Computed values

| Crystal | Symmetry | Functional | Result |
|---|---|---|---|
| Sc4Ru3Pd | I4/mmm | PET-MAD-S 1.6 (machine-learned potential) | bulk modulus 123 GPa |
| KRbH2I4 | I422 | HSE06 | theoretical band gap 4.69 eV |